Calculated properties

monoclinic GaCd$_{2}$AgSe$_{4}$ [Pm, monoclinic]
functional: r2SCAN+rVV10
plasma frequency: 0.48 eV
v$_{F}$,rms: 2.00 ×10⁵ m/s
ρ·λ: 535 ×10⁻¹⁶ Ω m²
minimum plasma frequency: 0.39 eV
plasma frequency along the direction where it is highest: 0.60 eV
resistivity × MFP along the best axis: 310 ×10⁻¹⁶ Ω m²

hexagonal NiLaSi [P6$_{3}$/mmc, hexagonal]
functional: r²SCAN
plasma frequency: 4.33 eV
v$_{F}$,rms: 3.98 ×10⁵ m/s
ρ·λ: 12.5 ×10⁻¹⁶ Ω m²
minimum plasma frequency: 2.47 eV
plasma frequency along the direction where it is highest: 5.00 eV
resistivity × MFP along the best axis: 9.91 ×10⁻¹⁶ Ω m²

triclinic BiInMg$_{3}$ [P$\bar{1}$, triclinic]
functional: r2SCAN+rVV10
plasma frequency: 4.97 eV
v$_{F}$,rms: 7.78 ×10⁵ m/s
ρ·λ: 16.6 ×10⁻¹⁶ Ω m²
minimum plasma frequency: 4.22 eV
plasma frequency along the direction where it is highest: 5.55 eV
resistivity × MFP along the best axis: 14.0 ×10⁻¹⁶ Ω m²

tetragonal InAuAg$_{2}$ [I$\bar{4}$m2, tetragonal]
functional: r²SCAN
plasma frequency: 8.70 eV
v$_{F}$,rms: 14.1 ×10⁵ m/s
ρ·λ: 9.26 ×10⁻¹⁶ Ω m²
minimum plasma frequency: 8.43 eV
plasma frequency along the direction where it is highest: 9.21 eV
resistivity × MFP along the best axis: 8.28 ×10⁻¹⁶ Ω m²

Sc4Pd2In5 [P2/m]
functional: r²SCAN
plasma frequency: 3.76 eV
v$_{F}$,rms: 4.33 ×10⁵ m/s
ρ·λ: 17.2 ×10⁻¹⁶ Ω m²
minimum plasma frequency: 2.65 eV
plasma frequency along the direction where it is highest: 4.96 eV
resistivity × MFP along the best axis: 10.6 ×10⁻¹⁶ Ω m²

tetragonal Rh$_{4}$RuHf$_{5}$ [P4/mmm, tetragonal]
functional: r²SCAN
plasma frequency: 5.56 eV
v$_{F}$,rms: 5.07 ×10⁵ m/s
ρ·λ: 8.52 ×10⁻¹⁶ Ω m²
minimum plasma frequency: 5.20 eV
plasma frequency along the direction where it is highest: 5.74 eV
resistivity × MFP along the best axis: 8.03 ×10⁻¹⁶ Ω m²

monoclinic Mo$_{2}$TiTe$_{6}$ [C2/m, monoclinic]
functional: r2SCAN+rVV10
plasma frequency: 1.82 eV
v$_{F}$,rms: 3.16 ×10⁵ m/s
ρ·λ: 51.3 ×10⁻¹⁶ Ω m²
minimum plasma frequency: 1.24 eV
plasma frequency along the direction where it is highest: 2.24 eV
resistivity × MFP along the best axis: 34.4 ×10⁻¹⁶ Ω m²

hexagonal NiMnAs [P$\bar{6}$2m, hexagonal]
functional: r²SCAN
plasma frequency: 2.57 eV
v$_{F}$,rms: 3.10 ×10⁵ m/s
ρ·λ: 24.5 ×10⁻¹⁶ Ω m²
minimum plasma frequency: 1.84 eV
plasma frequency along the direction where it is highest: 3.61 eV
resistivity × MFP along the best axis: 13.4 ×10⁻¹⁶ Ω m²

orthorhombic PdRhZr$_{4}$ [Cmmm, orthorhombic]
functional: r²SCAN
plasma frequency: 4.15 eV
v$_{F}$,rms: 4.51 ×10⁵ m/s
ρ·λ: 13.9 ×10⁻¹⁶ Ω m²
minimum plasma frequency: 4.01 eV
plasma frequency along the direction where it is highest: 4.24 eV
resistivity × MFP along the best axis: 12.6 ×10⁻¹⁶ Ω m²

monoclinic GeIrSe$_{4}$ [C2/m, monoclinic]
functional: r2SCAN+rVV10
plasma frequency: 2.42 eV
v$_{F}$,rms: 2.41 ×10⁵ m/s
ρ·λ: 22.7 ×10⁻¹⁶ Ω m²
minimum plasma frequency: 1.78 eV
plasma frequency along the direction where it is highest: 3.11 eV
resistivity × MFP along the best axis: 14.2 ×10⁻¹⁶ Ω m²

Pd5AuIn6 [Cmmm]
functional: r²SCAN
plasma frequency: 6.95 eV
v$_{F}$,rms: 10.4 ×10⁵ m/s
ρ·λ: 11.0 ×10⁻¹⁶ Ω m²
minimum plasma frequency: 6.64 eV
plasma frequency along the direction where it is highest: 7.39 eV
resistivity × MFP along the best axis: 9.96 ×10⁻¹⁶ Ω m²

Y4InSn3 [Pmm2]
functional: r²SCAN
plasma frequency: 3.28 eV
v$_{F}$,rms: 4.47 ×10⁵ m/s
ρ·λ: 21.3 ×10⁻¹⁶ Ω m²
minimum plasma frequency: 2.06 eV
plasma frequency along the direction where it is highest: 4.72 eV
resistivity × MFP along the best axis: 10.1 ×10⁻¹⁶ Ω m²